Calculated properties

At the DFT-r2SCAN level, Ag2Au3Al in Cmmm shows a ΔE<sub>f</sub> of -0.18 eV per atom.

At the r²SCAN+U level, LaMoO<sub>4</sub> in C2/c shows a La 5d orbital occupancy per atom of 1.1, a DOS-weighted average of E − E<sub>VBM</sub> over occupied La 5d states of -4.46 eV, a La 4f orbital occupancy per atom of 0.2, a DOS-weighted average of E − E<sub>VBM</sub> over occupied La 4f states of -3.45 eV, a Mo 4d orbital occupancy per atom of 3.5 and a DOS-weighted average of E − E<sub>VBM</sub> over occupied Mo 4d states of -4.93 eV.

At the DFT-r2SCAN level, Pd6Sn2S in P-62m shows a Pd 4d orbital occupancy per atom of 9.3, a centre of gravity of the occupied Pd 4d states with respect to the Fermi energy of -3.18 eV, a Sn 5s orbital occupancy per atom of 1.3, a centre of gravity of the occupied Sn 5s states with respect to the Fermi energy of -8.41 eV, a Sn 5p orbital occupancy per atom of 2.6 and a centre of gravity of the occupied Sn 5p states with respect to the Fermi energy of -4.23 eV.

At the DFT-r2SCAN level, MgPd<sub>5</sub>Sb in P4/mmm shows an average partial charge on magnesium by Bader partitioning of 1.61 e, an average partial charge on palladium by Bader partitioning of -0.45 e and an average partial charge on antimony by Bader partitioning of 0.66 e.